reaction Ni(CH2CHCH2)Cp(g) + 4 N2H4(g) → Ni(s) + 8 HCN(g) + 9 H2(g) by rev-vdW-DF2 (remark: this method missed its lab check, putting depositions too far uphill) → reaction energy (electronic) 8.29 eV, reaction Gibbs energy at 200 °C with all gaseous species at partial pressures of 1 bar -2.09 eV, reaction Gibbs energy at 300 °C with all gaseous species at partial pressures of 1 bar -3.75 eV, reaction Gibbs energy at 400 °C with all gaseous species at partial pressures of 1 bar -5.44 eV
reaction Ni(iPr-amd)2(g) + 2 SiH2I2(g) → NiSi2(s) + 2 CH3CH(CH3)NCHCH3(g) + 2 CH3CN(g) + C2H2(g) + 2 H2(g) + 4 HI(g), iPr-amd: N,N'-diisopropylacetamidinate by rev-vdW-DF2 (remark: this method missed its lab check, putting depositions too far uphill) → reaction energy (electronic) 6.60 eV, reaction Gibbs energy at 200 °C with all gaseous species at partial pressures of 1 bar -0.10 eV, reaction Gibbs energy at 300 °C with all gaseous species at partial pressures of 1 bar -1.29 eV, reaction Gibbs energy at 400 °C with all gaseous species at partial pressures of 1 bar -2.47 eV
reaction 7 Al(CH3CH(CH2)CH3)3(g) + 2 Ni(CH2CHCH2)2(g) → Ni2Al3(s) + 4 Al(CH3CH(CH2)CH3)2(CH2CHCH2)(g) + 13 CH3C(CH2)CH3(g) + 13/2 H2(g) by RPBE//rev-vdW-DF2 (remark: this method missed its lab check, putting depositions too far uphill) → reaction energy (electronic) 2.27 eV, reaction Gibbs energy at 200 °C with all gaseous species at partial pressures of 1 bar -9.68 eV, reaction Gibbs energy at 300 °C with all gaseous species at partial pressures of 1 bar -11.80 eV, reaction Gibbs energy at 400 °C with all gaseous species at partial pressures of 1 bar -13.93 eV
reaction 5 Sc(MeCp)3(g) + 9/2 SiCl4(g) → Sc5Si3(s) + 15 cyclo[C(CH2)CHCHCHCH](g) + 3/2 SiCl2(g) + 15 HCl(g) by RPBE//rev-vdW-DF2 (remark: this method missed its lab check, putting depositions too far uphill) → reaction energy (electronic) 36.64 eV, reaction Gibbs energy at 200 °C with all gaseous species at partial pressures of 1 bar 17.99 eV, reaction Gibbs energy at 300 °C with all gaseous species at partial pressures of 1 bar 14.65 eV, reaction Gibbs energy at 400 °C with all gaseous species at partial pressures of 1 bar 11.30 eV
the reaction 6 AlH3(N(CH3)3)(g) + PtF6(g) → Pt(s) + 6 AlF(g) + 6 N(CH3)3(g) + 9 H2(g) by optB88-vdW//rev-vdW-DF2 (remark: this method missed its lab check, putting depositions too far uphill) → reaction energy (electronic) -7.83 eV, reaction Gibbs energy at 200 °C with all gaseous species at partial pressures of 1 bar -17.33 eV, reaction Gibbs energy at 300 °C with all gaseous species at partial pressures of 1 bar -19.17 eV, reaction Gibbs energy at 400 °C with all gaseous species at partial pressures of 1 bar -21.02 eV
reaction MoH2Cp2(g) + 2/3 Si3H8(g) → MoSi2(s) + 2 CpH(g) + 8/3 H2(g) by RPBE//rev-vdW-DF2 (remark: this method missed its lab check, putting depositions too far uphill) → reaction energy (electronic) -1.65 eV, reaction Gibbs energy at 200 °C with all gaseous species at partial pressures of 1 bar -3.37 eV, reaction Gibbs energy at 300 °C with all gaseous species at partial pressures of 1 bar -3.72 eV, reaction Gibbs energy at 400 °C with all gaseous species at partial pressures of 1 bar -4.06 eV
formation of solid Ti5Si3 via 5 Ti(N(CH3)2)4(g) + 6 Si2Cl6(g) → Ti5Si3(s) + 9 SiCl4(g) + 20 CH3NCH2(g) + 10 H2(g) by optB88-vdW//rev-vdW-DF2 (remark: this method missed its lab check, putting depositions too far uphill) → reaction energy (electronic) 27.55 eV, reaction Gibbs energy at 200 °C with all gaseous species at partial pressures of 1 bar 5.67 eV, reaction Gibbs energy at 300 °C with all gaseous species at partial pressures of 1 bar 1.86 eV, reaction Gibbs energy at 400 °C with all gaseous species at partial pressures of 1 bar -1.96 eV
reaction HfCl4(g) + 3 SiH3N(CH3)2(g) → HfSi(s) + 3 HN(CH3)2(g) + 2 SiCl2(g) + 3 H2(g), per HfCl4 consumed by RPBE//rev-vdW-DF2 (remark: this method missed its lab check, putting depositions too far uphill) → reaction energy (electronic) 4.00 eV, reaction Gibbs energy at 200 °C with all gaseous species at partial pressures of 1 bar 1.62 eV, reaction Gibbs energy at 300 °C with all gaseous species at partial pressures of 1 bar 1.13 eV, reaction Gibbs energy at 400 °C with all gaseous species at partial pressures of 1 bar 0.64 eV
reaction Co(iPr-dad)2(g) + 2/3 Si3H8(g) → CoSi2(s) + 4 CH3CCH(g) + 4 HCN(g) + 26/3 H2(g), iPr-dad: 1,4-diisopropyl-1,4-diazabutadiene by r2SCAN+rVV10//rev-vdW-DF2 (remark: this method missed its lab check, putting depositions too far uphill) → reaction energy (electronic) 15.97 eV, reaction Gibbs energy at 200 °C with all gaseous species at partial pressures of 1 bar 3.49 eV, reaction Gibbs energy at 300 °C with all gaseous species at partial pressures of 1 bar 1.32 eV, reaction Gibbs energy at 400 °C with all gaseous species at partial pressures of 1 bar -0.85 eV
reaction CoCp2(g) + 10 O2(g) → Co(s) + 10 CO2(g) + 5 H2(g) by RPBE//rev-vdW-DF2 (remark: this method missed its lab check, putting depositions too far uphill) → reaction energy (electronic) -40.58 eV, reaction Gibbs energy at 200 °C with all gaseous species at partial pressures of 1 bar -43.02 eV, reaction Gibbs energy at 300 °C with all gaseous species at partial pressures of 1 bar -43.42 eV, reaction Gibbs energy at 400 °C with all gaseous species at partial pressures of 1 bar -43.83 eV
reaction Ti(N(CH3)2)3Cp(g) + 4 SiH3Cl(g) → TiSi2(s) + CpH(g) + 3 CH3NCH2(g) + 2 SiCl2(g) + 7 H2(g) by optB88-vdW//rev-vdW-DF2 (remark: this method missed its lab check, putting depositions too far uphill) → reaction energy (electronic) 7.03 eV, reaction Gibbs energy at 200 °C with all gaseous species at partial pressures of 1 bar 1.18 eV, reaction Gibbs energy at 300 °C with all gaseous species at partial pressures of 1 bar 0.12 eV, reaction Gibbs energy at 400 °C with all gaseous species at partial pressures of 1 bar -0.94 eV
deposition of Ti5Si4(s) from 5 TiI4(g), 4 SiCl4(g) and 18 H2(g) with release of 16 HCl(g) and 20 HI(g) by r2SCAN+rVV10//rev-vdW-DF2 (remark: this method missed its lab check, putting depositions too far uphill) → reaction energy (electronic) 28.78 eV, reaction Gibbs energy at 200 °C with all gaseous species at partial pressures of 1 bar 21.57 eV, reaction Gibbs energy at 300 °C with all gaseous species at partial pressures of 1 bar 20.18 eV, reaction Gibbs energy at 400 °C with all gaseous species at partial pressures of 1 bar 18.81 eV
the reaction 3 Al(C2H5)3(g) + Ni(CH2CHCH2)2(g) → NiAl(s) + 2 Al(CH2CHCH2)(C2H5)2(g) + 5 C2H4(g) + 5/2 H2(g) by r2SCAN+rVV10//rev-vdW-DF2 (remark: this method missed its lab check, putting depositions too far uphill) → reaction energy (electronic) 2.61 eV, reaction Gibbs energy at 200 °C with all gaseous species at partial pressures of 1 bar -1.35 eV, reaction Gibbs energy at 300 °C with all gaseous species at partial pressures of 1 bar -2.05 eV, reaction Gibbs energy at 400 °C with all gaseous species at partial pressures of 1 bar -2.73 eV
reaction 3 Al(CH3CH(CH2)CH3)3(g) + Ni(CO)4(g) → NiAl3(s) + 9 CH3C(CH2)CH3(g) + 4 CO(g) + 9/2 H2(g) by rev-vdW-DF2 (remark: this method missed its lab check, putting depositions too far uphill) → reaction energy (electronic) 7.41 eV, reaction Gibbs energy at 200 °C with all gaseous species at partial pressures of 1 bar -3.35 eV, reaction Gibbs energy at 300 °C with all gaseous species at partial pressures of 1 bar -5.28 eV, reaction Gibbs energy at 400 °C with all gaseous species at partial pressures of 1 bar -7.21 eV
reaction 2 [RuF5]2(g) + 16 SiH3Cl(g) → Ru4Si3(s) + 5 SiF4(g) + 8 SiCl2(g) + 24 H2(g) by RPBE//rev-vdW-DF2 (remark: this method missed its lab check, putting depositions too far uphill) → reaction energy (electronic) -30.67 eV
reaction Ni(Me-amd)2(g) + 2 SiH2I2(g) → NiSi(s) + 2 CH3NC(CH3)NCH2(g) + SiI4(g) + 3 H2(g), Me-amd: N,N'-dimethylacetamidinate by r2SCAN+rVV10//rev-vdW-DF2 (remark: this method missed its lab check, putting depositions too far uphill) → reaction energy (electronic) 1.05 eV, reaction Gibbs energy at 200 °C with all gaseous species at partial pressures of 1 bar -1.02 eV, reaction Gibbs energy at 300 °C with all gaseous species at partial pressures of 1 bar -1.37 eV, reaction Gibbs energy at 400 °C with all gaseous species at partial pressures of 1 bar -1.73 eV